BEEF-vdW gives CoFe (P-6m2) a density of states within about 0.4 eV of the Fermi energy of 1.297 states/eV per atom, a spin polarization near EF of -62.74 % and a maximum local spin moment of 2.509 Bohr magnetons. When Fe0.5Co0.5 (B2, Pm-3m) is measured, the ordered moment is 3 μB (for Fe, ordered alloy, approximate value, polarised neutron diffraction). DFT-PBEsol predicts that a thin film exposing the (010) face of Sr2Ag2Ge (slab thickness of about 12 Å, indexed in the ordered cell, Ag atoms nearest the surface replaced with Cd) has an electron work function of 2.98 eV. r²SCAN+D3(BJ) gives NbMo3S2Se6 (Cm, No. 8) a density of states within about 0.4 eV of the Fermi energy of 0.276 states/eV per atom. HSE12s gives MgLa2(100) (Cmcm, No. 63) (5.7 Å thick film) (remark: doubtful: it includes the strain energy of another functional's geometry) a γ_surf of 0.80 J m-2. r²SCAN-L predicts that CaIr2SiGe(100) (P4/nmm, No. 129) (8.3 Å thick film) has a calculated VBM–CBM gap of 0.00 eV. DD-r²SCANH gives P substituting for As in Ba2ScAsO6 (Fm-3m) (1 in 4) a calculated widest band gap in the vicinity of the Fermi level of 5.306 eV and a calculated E_LUMO − E_HOMO of 5.306 eV. DFT-r2SCAN predicts that a substitutional Ge impurity at the As site (8-fold site) in ordered SrAg2Sb0.5As1.5 (C222, No. 21) (sublattice concentration 1/9) has a lattice parameter a of 6.290 Å, a lattice parameter b of 6.324 Å, a unit-cell edge length c of 11.63 Å, a mean dopant–neighbour distance over the 8 closest atoms of 2.953 Å and a change in cell volume per atom of -0.273 %. DFT-HSE06 predicts that a substitutional Ti impurity at the Sb site in CuSbF6 (copper(I) hexafluoroantimonate) (Fm-3m, No. 225) (sublattice concentration 1/4) has a density of states within about 0.4 eV of the Fermi energy of 0.135 states/eV per atom, a spin polarization near EF of -94.31 %, a net spin magnetic moment per cell of 1 Bohr magnetons and a maximum local spin moment of 0.330 Bohr magnetons. DFT-HSE06 gives the neutral C interstitial in Ca2Pt4NiGe3 (P-4m2, No. 115) (30-atom supercell) a density of states within about 0.4 eV of the Fermi energy of 0.409 states/eV per atom. PBEsol+D3(BJ) predicts that the (001) surface of CdGa2GeO6 (C2/c) (7.9 Å film) has an ionization potential (IP) of 6.67 eV. DFT-PBEsol gives a substitutional Cd impurity at the Mg site in MgScPt (P31m, No. 157) (sublattice concentration 1/9) a substitution energy E_sub of 0.22 eV. DFT-r2SCAN gives TaCrGe (P-62m, No. 189) an elastic stiffness constant C33 of 312.5 GPa, an elastic stiffness constant C44 of 151.8 GPa, a Hill-averaged Poisson ratio of 0.289, a longitudinal wave velocity of the polycrystalline aggregate of 5.626 km/s, a shear sound speed (polycrystalline) of 3.064 km/s and a Debye temperature from elastic constants of 418.0 K. DFT-r2SCAN gives a substitutional As impurity at the Ge site in Ti5Ge2Bi (Fmmm, No. 69) (sublattice concentration 1/8) a lattice parameter a of 9.557 Å, a lattice parameter b of 9.543 Å, a unit-cell edge length c of 12.14 Å, a mean dopant–neighbour distance over the 9 closest atoms of 2.645 Å and a change in cell volume per atom of -0.161 %. DFT-HSE06 gives the (100) surface of Cu2AlBSe4 (I-4) (8.1 Å film) (remark: doubtful: the cells may differ in a second way, such as a distortion that only some of them made, so their differences needn't come from the stated change) a calculated lowest direct bandgap of 2.599 eV. MS0 gives Sb substituting for Pb in HPb2PF10 (P-1) (1 in 4) (remark: doubtful: it includes the strain energy of another functional's geometry) a substitution energy E_sub of 2.63 eV. DFT-HSE06 gives B1 yttrium monosulfide(001) (10.9 Å thick film) a density of states within about 0.2 eV of the Fermi energy of 0.440 states/eV per atom.